Calculated properties

* MnGaB (Cmmm): r²SCAN heat of formation -0.20 eV per atom